When In<sub>3</sub>PAs<sub>2</sub> in P3m1 ((0001) in-plane biaxial strain of +1.5%) is calculated with GFN1-xTB (tight binding), the elastic strain energy is 3.473 meV/atom and the average in-plane normal stress (+ tensile, − compressive) is 1.334 GPa.

We ran PET-OMat-S (machine-learned potential) on PdNiGeSi in Pm (under uniaxial strain of -2% in the [100] direction) and found that its elastic strain energy is 1.549 meV/atom and its uniaxial tensile stress (negative in compression) is -1.743 GPa.

When Hf2ZrTiN4 in Cm (-3% biaxial strain in the (010) plane) is calculated with PET-OMAD-S (machine-learned potential), the elastic strain energy is 30.80 meV/atom and the average in-plane normal stress (+ tensile, − compressive) is -15.94 GPa.

When hexagonal-diamond Ge ((0001) in-plane biaxial strain of +2.4%, no out-of-plane cell relaxation) is calculated with GGA-PBEsol, the elastic strain energy is 13.19 meV/atom and the average in-plane normal stress (+ tensile, − compressive) is 3.717 GPa.

We ran GGA-PBEsol on Zn<sub>4</sub>GeSiO<sub>8</sub> in I-4 (strained +2.4% in shear between [001] and [100]) and found that its elastic strain energy is 1.291 meV/atom and its tangential stress is 1.468 GPa.

When γ-GaSe in R3m ((0001) in-plane biaxial strain of +2%, no out-of-plane cell relaxation) is calculated with optB88-vdW, the elastic strain energy is 7.050 meV/atom and the average in-plane normal stress (+ tensile, − compressive) is 2.012 GPa.

When Cd3Se2Te in Cmc21 (+1% biaxial strain in the (010) plane) is calculated with bond-order (force field), the elastic strain energy is 1.561 meV/atom and the average in-plane normal stress (+ tensile, − compressive) is 0.822 GPa.

We ran PET-OMat-S (machine-learned potential) on V<sub>6</sub>PtSi in Pm-3 ((001) in-plane biaxial strain of -2.25%) and found that its elastic strain energy is 17.97 meV/atom and its average in-plane normal stress (+ tensile, − compressive) is -9.781 GPa.

When rhombohedral Sb ((0001) in-plane biaxial strain of -1%) is calculated with GGA-PBE, the elastic strain energy is 2.021 meV/atom and the average in-plane normal stress (+ tensile, − compressive) is -0.869 GPa.

We ran rev-vdW-DF2 on BiSbTe3 in P3m1 (+4.5% uniaxial strain along [11-20]) and found that its elastic strain energy is 9.092 meV/atom and its uniaxial tensile stress (negative in compression) is 1.876 GPa.

We ran PET-OMAD-S (machine-learned potential) on Ti<sub>3</sub>Mo<sub>3</sub>Co<sub>7</sub> in R3m ((11-20) in-plane biaxial strain of +1.5%) and found that its elastic strain energy is 6.868 meV/atom and its average in-plane normal stress (+ tensile, − compressive) is 5.841 GPa.

We ran GGA-PBEsol on beta-tridymite SiO<sub>2</sub> in P6<sub>3</sub>/mmc ((0001) in-plane biaxial strain of +2.4%, no out-of-plane cell relaxation) and found that its elastic strain energy is 20.04 meV/atom and its average in-plane normal stress (+ tensile, − compressive) is 7.766 GPa.

We ran r²SCAN on MgCdZnO3 in P21 (+3% biaxial strain in the (001) plane) and found that its elastic strain energy is 6.269 meV/atom and its average in-plane normal stress (+ tensile, − compressive) is 2.188 GPa.

We ran PET-OMAD-S (machine-learned potential) on AgInSe<sub>2</sub> in P4/nmm ((001) in-plane biaxial strain of +3%, no out-of-plane cell relaxation) and found that its elastic strain energy is 15.56 meV/atom and its average in-plane normal stress (+ tensile, − compressive) is 3.561 GPa.

When ScPb<sub>2</sub>NbO<sub>6</sub> in Pmm2 (strained +3% in shear between [010] and [001]) is calculated with GGA-PBE (remark: doubtful: the cells may differ in a second way, such as a distortion that only some of them made, so their differences needn't come from the stated change), the elastic strain energy is 0.987 meV/atom and the tangential stress is 1.120 GPa.

We ran GGA-PBEsol on SiSn in R-3m ((11-20) in-plane biaxial strain of +1%) and found that its elastic strain energy is 2.165 meV/atom and its average in-plane normal stress (+ tensile, − compressive) is 1.292 GPa.

When LaCoO<sub>3</sub> in Imma ((010) in-plane biaxial strain of -4.5%) is calculated with CHGNet 0.3.0 (machine-learned potential), the elastic strain energy is 23.15 meV/atom and the average in-plane normal stress (+ tensile, − compressive) is -6.743 GPa.

We ran PET-OMat-S (machine-learned potential) on HfCoNiSi<sub>2</sub> in I-4m2 ((100) in-plane biaxial strain of -0.75%) and found that its elastic strain energy is 1.356 meV/atom and its average in-plane normal stress (+ tensile, − compressive) is -2.130 GPa.

We ran Tersoff (force field) on bromellite (BeO) (under uniaxial strain of +3% in the [0001] direction) and found that its elastic strain energy is 9.766 meV/atom and its uniaxial tensile stress (negative in compression) is 13.88 GPa.

When Ga<sub>3</sub>AlP<sub>4</sub> in P3m1 (+2% [0001] uniaxial strain, lateral dimensions fixed) is calculated with GFN1-xTB (tight binding), the elastic strain energy is 3.888 meV/atom and the uniaxial tensile stress (negative in compression) is 2.747 GPa.

We ran revPBE+D3 on MgAgP in Pnma ((001) in-plane biaxial strain of +3%) and found that its elastic strain energy is 11.23 meV/atom and its average in-plane normal stress (+ tensile, − compressive) is 3.331 GPa.

We ran MACE-MPA-0 (machine-learned potential) on Co<sub>3</sub>NiSiPb in P3m1 (under uniaxial strain of -1% in the [0001] direction) and found that its elastic strain energy is 0.058 meV/atom and its uniaxial tensile stress (negative in compression) is -0.124 GPa.

We ran PET-OMat-S (machine-learned potential) on tetragonal PbTiO<sub>3</sub> in P4mm ((001) in-plane biaxial strain of -1%) (remark: doubtful: it relaxed to a cell whose proportions differ from the given one's by over 8%) and found that its elastic strain energy is 1.473 meV/atom and its average in-plane normal stress (+ tensile, − compressive) is -1.681 GPa.

When TiCo6Ge3Si3 in P3m1 (-3% biaxial strain in the (0001) plane, other dimensions held) is calculated with CHGNet 0.3.0 (machine-learned potential), the elastic strain energy is 25.20 meV/atom and the average in-plane normal stress (+ tensile, − compressive) is -12.03 GPa.